At the hybrid DFT (HSE06) level, N_O-V_In in bixbyite In2O3 [Ia-3] (charge 0, spin 1, on the In site with 6 O at a mean 2.19 Å, about C1 symmetry, nucleus: In with 5 O at 2.10 to 2.20 Å and 1 N at 2.54 Å, 2.54 Å from the atom with the most spin) (remark: the isotropic part lacks core polarization) shows a smallest-magnitude principal component of the indium-115 hyperfine interaction of 29.5 MHz, a ¹¹⁵In A-tensor principal component (middle in magnitude) of 30.8 MHz and a principal ¹¹⁵In hyperfine coupling constant of largest magnitude of 57.0 MHz.